Calculated properties

SiO2/Si0.75Ge0.25(001) strained to Si, Si atom (bonded to 3 O at 1.63 to 1.65 Å and 1 Si at 2.47 Å; 1.4 Å from the defect's centre; 5.9 Å into the amorphous SiO2 from the other interface) at an O vacancy (charge 0; 5.6 Å into the amorphous SiO2 from the interface) in a stack by HSE06 ΔSCF (remark: atoms' shifts narrowly missed their lab check; one small model of the interface; the alloy is an ordered stand-in; the frozen core made Si's shifts 12% too large in test molecules) => Si 2p binding energy shift with respect to the same atom without the defect -0.57 eV
reaction 3 MoO2Br2(g) + 4 N2H4(g) → Mo(s) + 2 MoOBr3(g) + 4 H2(g) + 4 N2(g) + 4 H2O(g) by CCSD(T) with measured sublimation enthalpies => reaction enthalpy at 298 K -4.76 eV
GaAs, B substitutional on Ga adjacent to a Cu substitutional on Ga, charge -2, atom: Cu with 4 As at 2.36 to 2.38 Å, part of the defect by r2SCAN => Cu Bader charge q (ground state) 0.19 e
reaction Ru(CH3C(CH2)CC(CH2)CH3)(dmpd)* → Ru(dmpd)* + CH3C(CH2)CC(CH2)CH3* on Ru(10-11), dmpd: 2,4-dimethylpentadienyl by harmonic transition-state theory on r2SCAN+rVV10//rev-vdW-DF2 (remark: the same calculation in rev-vdW-DF2 missed its lab check on barriers; close to its periodic image, so may depend on the cell's size) => log10 k_fwd (s⁻¹) at 200 °C 7.3, log10 k_fwd (s⁻¹) at 300 °C 8.4, log10 k_fwd (s⁻¹) at 400 °C 9.2